At the r²SCAN level, tetragonal NdNi₂Sb₂ (I4/mmm) shows an absolute value of the nuclear quadrupole coupling constant of antimony of 272 MHz and a highest Sb NQR frequency of 81.6 MHz.
At the r²SCAN level, SrCaSn (P4/nmm) shows an absolute value of the nuclear quadrupole coupling constant of calcium of 0.056 MHz, a highest Ca NQR frequency of 0.012 MHz, an electric field gradient (EFG) V_zz at tin nuclei of 2.57 ×10²¹ V/m² and an electric field gradient asymmetry η at the tin nucleus of 0.00.
According to r2SCAN+U, monoclinic MnGaF₅ (C2/c) has an absolute value of the nuclear quadrupole coupling constant of gallium of 23.9 MHz and a highest Ga NQR frequency of 12.4 MHz.
According to r²SCAN, cubic hafnium(IV) nitride has an absolute value of the nuclear quadrupole coupling constant of nitrogen of 0.464 MHz and a highest N NQR frequency of 0.348 MHz.
According to r²SCAN, tetragonal CaNi₂P₄ (I4/mmm) has an absolute value of the nuclear quadrupole coupling constant of nickel of 7.09 MHz, a highest Ni NQR frequency of 3.54 MHz, an electric field gradient (EFG) V_zz at phosphorus nuclei of 7.15 ×10²¹ V/m² and an electric field gradient asymmetry η at the phosphorus nucleus of 0.42.
At the r²SCAN level, monoclinic magnesium sulfite (P2₁/c) shows an absolute value of the nuclear quadrupole coupling constant of sulfur of 36.5 MHz and a highest S NQR frequency of 18.3 MHz.
According to r2SCAN+rVV10, triclinic C₁₇H₁₅NO₂S (P1̄) has an absolute value of the nuclear quadrupole coupling constant of sulfur of 41.9 MHz and a highest S NQR frequency of 22.6 MHz.
At the r²SCAN level, orthorhombic CsBe₂PH₂ (Cmcm) shows an absolute value of the nuclear quadrupole coupling constant of hydrogen of 0.046 MHz and a highest H NQR frequency of 0.039 MHz.